Ta₈Pd₄₀Au₁₆Si [Pmmm, #47], no spin | DFT (r2SCAN) | computed bandgap: 0.00 eV
β-Mn-type Mo₃Al₂C(110) slab | DFT (r2SCAN) | Ead of H using r²SCAN: -0.91 eV | ΔE_ads(OH) at the r²SCAN level: -1.644 eV | r2SCAN adsorption energy of H relative to that of OH: 0.74 eV
Bi3InSe6 [R3m] | vdW-DF-cx | magnetization M: 0.00 μB per atom
MgZn2-type KAu₂(0001) slab | DFT (r2SCAN) | workfunction: 2.74 eV
C49 hafnium disilicide | DFT (r2SCAN) | surface energy γ of the lowest-energy face in its most stable termination: 1.42 J/m^2 | Φ (lowest-energy face, lowest-energy termination): 4.83 eV
Ni2Pt3 [P-1] | DFT (r2SCAN) | equilibrium crystal shape (ECS) elongation: 1.02 | equilibrium morphology flatness: 1.01 | average surface energy of the equilibrium crystal shape: 1.81 J/m^2 | 5 nm particle formation energy: 0.117 eV/atom | equilibrium morphology sphericity: 0.91
LiSr₂Ga₇ [C222, #21] | DFT (r2SCAN) | shear modulus of elasticity: 38 GPa | E: 92 GPa
SrLa₂Sc₂O₇(001) slab [I4/mmm, #139] | DFT (r2SCAN) | surface energy: 1.04 J/m^2
willemite (zinc orthosilicate) | DFT (r2SCAN) | clamped-ion permittivity ε∞ computed with the r2SCAN functional: 2.97
MnFe₂Ge₃ [Cmmm, #65], single thallium impurity atom | DFT (r2SCAN) | Ge-site substitutional solution enthalpy of Tl: 0.88 eV | ΔH_sol(Tl on Ge site) at saturation: 0.88 eV | change in supercell volume on replacing one germanium atom with thallium: 9.6 Å3
elpasolite Cs₂NaYBr₆ [Fm3̄m, #225] | G0W0 with spin-orbit coupling | computed bandgap: 7.07 eV
Y₅Si₄ [Pnma, #62] | DFT (r2SCAN) | ρ_calc: 4.40 g/cm^3 | decomposition energy (negative if stable): 12 meV/atom | crystal binding energy relative to isolated atoms: 5.20 eV/atom | DOS at EF: 0.70 per eV per atom; vs measured: Y5Si4 (phase not stated): density = 4.51 g/cm³ (X-ray)
TlAl₁₆Sb₁₅O₄₈ [R3, #146] | hybrid DFT (HSE06) | computed electronic band gap Eg with SOC included: 2.52 eV
Ni₄Ir(121) slab [I4/m, #87] | DFT (r2SCAN) | surface energy: 2.13 J/m^2
potassium trifluoromethanolate [P2₁/c, #14] | r2SCAN+rVV10 | ΔEf: -2.18 eV/atom
Magnéli phase V₅O₉ | r2SCAN+rVV10 | magnetization M: 0.50 μB per atom
Rh6CuIn5 [Cmmm] | DFT (r2SCAN) | bulk modulus B0: 176 GPa
CoSi₃P₃ [P2₁, #4] | DFT (r2SCAN) | bulk modulus B0: 127 GPa
FeCo5Ga2 [P4/mmm] | DFT (r2SCAN) | average volume per atom: 11.5 A^3/atom
Rh₆CuAl₅(100) slab [Cmmm, #65] | DFT (r2SCAN) | surface energy: 2.21 J/m^2
YIr3Ga2 [P6/mmm], (20-21) surface | DFT (r2SCAN) (remark: on (20−21), with the saddle 0.88 eV below the gas) | kinetic barrier to dissociative adsorption of H₂O gas with the r2SCAN meta-GGA: 0.00 eV
CrB-type niobium monoboride [Cmcm, #63] | DFT (r2SCAN) | ΔEf: -0.86 eV/atom
VNi(101) slab [P4/mmm, #123], no spin | DFT (r2SCAN) | workfunction: 4.91 eV
ScVSi(001) slab [P4/nmm, #129] | RPA, on RPBE's structures | E_ads^RPA(CO): -1.30 eV
Ag₈Cu₈Zn₈Sn₇OsSe₃₂ [I4̄, #82] | HSEsol | computed bandgap: 0.83 eV
Cs2ZnSe2 [Ibam] | hybrid DFT (HSE06) | computed smallest direct band-gap energy Eg,dir: 3.19 eV | computed electronic band gap Eg with SOC included: 3.01 eV | ρ_calc: 4.45 g/cm^3 | decomposition energy (negative if stable): -65 meV/atom
Rh₂UO₆ [P4₂/mnm, #136] | DFT (r2SCAN) | bulk modulus B0: 224 GPa
NiRhTe4 [C2/m] | DFT (r2SCAN) | magnetization M: 0.00 μB per atom
CrAl₃₅As₁₈P₁₈ [Pm, #6] | r2SCANh | ΔEf: -0.68 eV/atom
Fe₃Si₂(011̄2) slab [R3̄m, #166] | DFT (r2SCAN) | surface energy: 1.89 J/m^2
Y2Pt3Cu [P63/mmc], (10-12) surface | RPBE | RPBE-calculated oxygen adsorption energy ΔE_O*: -1.90 eV | RPBE adsorption energy of CO: -1.36 eV | difference in adsorption energy (O minus CO) calculated with the RPBE functional: -0.547 eV
Hf₆Pd₇Al₁₆ [Fm3̄m, #225] | r2SCAN+rVV10 | magnetization M: 0.00 μB per atom